Calculated properties

At the r2SCAN level, Sc4SbN3 [P63/mmc] shows an unscreened plasma energy of the conduction electrons of 4.45 eV, a lowest principal unscreened plasma frequency of 2.80 eV, a lowest plasmon excitation energy of 13.84 eV, a localised surface plasmon Q factor (−ε1/ε2) for 633 nm light of 0.87, a solar absorptance αs (opaque) of 44 % and a daylight transmittance of a 10 nm film of 63 %.
According to r2SCAN, intermetallic Ga6Al5 [C2/m] has an unscreened plasma energy of the conduction electrons of 8.21 eV, a lowest principal unscreened plasma frequency of 6.90 eV, a lowest plasmon excitation energy of 14.37 eV, a localised surface plasmon Q factor (−ε1/ε2) for 633 nm light of 1.4, a solar absorptance αs (opaque) of 13 % and a daylight transmittance of a 10 nm film of 8 %.
At the r2SCAN level, intermetallic IrPt2Sn4 [R-3m] shows an unscreened plasma energy of the conduction electrons of 5.84 eV, a lowest principal unscreened plasma frequency of 4.10 eV, a lowest plasmon excitation energy of 15.10 eV, a localised surface plasmon Q factor (−ε1/ε2) for 633 nm light of 0.03, a solar absorptance αs (opaque) of 41 % and a daylight transmittance of a 10 nm film of 29 %.
At the r2SCAN level, intermetallic BaNiPtIn2 [P4/nmm] shows an unscreened plasma energy of the conduction electrons of 4.37 eV, a lowest principal unscreened plasma frequency of 2.93 eV, a lowest plasmon excitation energy of 10.98 eV, a localised surface plasmon Q factor (−ε1/ε2) for 633 nm light of 0.64, a solar absorptance αs (opaque) of 38 % and a daylight transmittance of a 10 nm film of 37 %.
At the r2SCAN level, intermetallic BaScIn2 [P4/mmm] shows an unscreened plasma energy of the conduction electrons of 4.07 eV, a lowest principal unscreened plasma frequency of 3.04 eV, a lowest plasmon excitation energy of 10.62 eV, a localised surface plasmon Q factor (−ε1/ε2) for 633 nm light of 0.25, a solar absorptance αs (opaque) of 45 % and a daylight transmittance of a 10 nm film of 27 %.
At the r2SCAN level, V3CrB4 (vanadium chromium boride) [Pmm2] shows an unscreened plasma energy of the conduction electrons of 4.20 eV, a lowest principal unscreened plasma frequency of 3.52 eV, a lowest plasmon excitation energy of 12.14 eV, a localised surface plasmon Q factor (−ε1/ε2) for 633 nm light of 0.10, a solar absorptance αs (opaque) of 42 % and a daylight transmittance of a 10 nm film of 25 %.
According to r2SCAN, BaMg3Ir [Pm-3m] has an unscreened plasma energy of the conduction electrons of 4.26 eV, a lowest plasmon excitation energy of 9.61 eV, a solar absorptance αs (opaque) of 54 %, a daylight transmittance of a 10 nm film of 32 % and an avg. Im ε_inter for λ from 800 to 2500 nm of 4.0.
At the r2SCAN level, intermetallic TaPt2Cu [Pmmn] shows an unscreened plasma energy of the conduction electrons of 4.32 eV, a lowest principal unscreened plasma frequency of 3.99 eV, a lowest plasmon excitation energy of 14.19 eV, a solar absorptance αs (opaque) of 46 %, a daylight transmittance of a 10 nm film of 18 % and a hyperbolic bandwidth of 0.00 eV.
According to r2SCAN, Zr2Ni2SnSb (zirconium nickel tin antimonide) [I-42d] has an unscreened plasma energy of the conduction electrons of 3.42 eV, a lowest principal unscreened plasma frequency of 3.30 eV, a lowest plasmon excitation energy of 0.84 eV, an energy width of the transparent range above the plasmon of 0.11 eV, a solar absorptance αs (opaque) of 57 % and a daylight transmittance of a 10 nm film of 24 %.
At the r2SCAN level, intermetallic Ca2Mg2Zn [C2/c] shows an unscreened plasma energy of the conduction electrons of 3.84 eV, a lowest principal unscreened plasma frequency of 2.95 eV, a lowest plasmon excitation energy of 10.27 eV, a localised surface plasmon Q factor (−ε1/ε2) for 633 nm light of 1.5, a solar absorptance αs (opaque) of 24 % and a daylight transmittance of a 10 nm film of 41 %.
According to r2SCAN, Ca4Au5Ge2 (calcium gold germanide) [P2/m] has an unscreened plasma energy of the conduction electrons of 3.86 eV, a lowest principal unscreened plasma frequency of 3.48 eV, a lowest plasmon excitation energy of 11.48 eV, a localised surface plasmon Q factor (−ε1/ε2) for 633 nm light of 0.73, a solar absorptance αs (opaque) of 41 % and a daylight transmittance of a 10 nm film of 40 %.
At the r2SCAN level, TlRhPaS3 (thallium rhodium protactinium sulfide) [Cmcm] shows an unscreened plasma energy of the conduction electrons of 1.67 eV, a lowest principal unscreened plasma frequency of 0.21 eV, a lowest plasmon excitation energy of 6.65 eV, an interband absorption onset energy of 0.55 eV, a solar absorptance αs (opaque) of 65 % and a daylight transmittance of a 10 nm film of 51 %.